DD-PBE0 on HSE06 geometries run on 4H-SiC, pair made of P substituting for Si and a vacant Si site (P(Si)–Va(Si)), 4H polytype, charge -2, spin 1/2, on the hexagonal site of Si and the quasi-cubic site of Si, about C1 symmetry, nucleus: Si with 4 C at 1.83 to 1.91 Å, 1.83 Å from the atom with the most spin, the lower in isotropic coupling's size of 2 such finished: site spin magnetisation (Voronoi-cell integration) = 0.006 electrons
r²SCAN on r²SCAN+rVV10 geometries run on diamond(100)-(2×1), with one H on each dimer atom finished: out-of-plane electronic dielectric constant at the center of a thin slab = 6.0
HSE06-D3//r²SCAN+rVV10 run on F2 adsorbed on fluorinated monoclinic HfO2(-111), with 18.3 F per nm², coverage 0.76 per nm², intact (remark: not checked against measurements; the surface is metastable, as it has a lower form; at best metastable, as a reacted form is lower in r2SCAN+rVV10) finished: adsorption energy, negative when adsorption is favourable = -0.09 eV
LC-ωPBE-D3(BJ)/SMD//B3LYP-D4 run on wet-etch step in which aqueous F⁻ breaks the Si-Sn bond of the SiGeSn cluster model SiF3-SnH3, 3 further explicit waters, etchant at 1 mol/L, associative path (remark: this method missed its lab check; the change with temperature is unreliable; rough, as its top isn't a saddle) finished: base-10 logarithm of the per-bond Eyring rate in s⁻¹ at 80 °C and an etchant concentration of 1 mol L⁻¹ = 6.8
rev-vdW-DF2 run on MoOF3(a) → MoOF2(a) + F(a) on the Mo(110) facet (remark: this method missed its lab check) finished: Ea from the adsorbed reactant = 0.44 eV
r²SCAN+rVV10//rev-vdW-DF2 run on SiCl3CH3_ad → SiCl2CH3_ad + Cl_ad on RhSi(011) (MnP-type, Si-terminated, axes b < a < c) (remark: the same calculation in rev-vdW-DF2 missed its lab check) finished: Ea from the adsorbed reactant = 1.19 eV, TS energy vs. gas-phase reactant = 0.66 eV
rev-vdW-DF2 run on InMe3 adsorbed on bare θ-TaN(0001), ending in Ta, coverage 1.12 per nm², intact (remark: the same calculation in r2SCAN+rVV10 missed its lab check; the surface is metastable, as it has a lower form; at best metastable, as a reacted form is lower in r2SCAN+rVV10) finished: adsorption energy, negative when adsorption is favourable = -0.38 eV
ωB97M-V without VV10//ωB97X-D3(BJ) run on gaseous GaCl2(NMe2), name: dichloro(dimethylamido)gallium finished: total dipole moment = 2.61 D